Simulation summary

r2SCAN gives Hf₂Se (P6₃/mmc) a net magnetic moment μ of 0.00 Bohr magnetons per atom.

r²SCAN+rVV10 gives HfTe₅ (Cmcm) a net magnetic moment μ of 0.00 Bohr magnetons per atom.

r2SCAN predicts that NbVO5 (P4) has a net magnetic moment μ of 0.00 Bohr magnetons per atom.

r2SCAN gives CePdN (P4/nmm) a net magnetic moment μ of 0.00 Bohr magnetons per atom.

r2SCAN predicts that Ra₂SrHf₃O₉ (Fmmm) has a net magnetic moment μ of 0.00 Bohr magnetons per atom.

PBEsol predicts that HfIrSn4 (P4/nbm) has a net magnetic moment μ of 0.00 Bohr magnetons per atom.

r²SCAN+rVV10 gives CuC2N3 (Cmcm) a net magnetic moment μ of 0.00 Bohr magnetons per atom.

r²SCAN+rVV10 gives Bi₂I₅Cl (P1) a net magnetic moment μ of 0.00 Bohr magnetons per atom.

r2SCAN gives Rh2BeZn (P4/mmm) a net magnetic moment μ of 0.00 Bohr magnetons per atom.

r2SCAN predicts that NaNbSe₂ (P6₃/mmc) has a net magnetic moment μ of 0.00 Bohr magnetons per atom.

r²SCAN+rVV10 gives LaCu₅PO (I4/mmm) a net magnetic moment μ of 0.00 Bohr magnetons per atom.

r2SCAN gives SrZnNBr (Cmcm) a net magnetic moment μ of 0.00 Bohr magnetons per atom.

r2SCAN gives NaHTe (R3m) a net magnetic moment μ of 0.00 Bohr magnetons per atom.

r2SCAN gives TiNbSe₄ (P2/m) a net magnetic moment μ of 0.00 Bohr magnetons per atom.

r²SCAN+rVV10 predicts that AlSnF₅ (Imma) has a net magnetic moment μ of 0.00 Bohr magnetons per atom.

r2SCAN predicts that CsRbPb₂F₆ (R3) has a net magnetic moment μ of 0.00 Bohr magnetons per atom.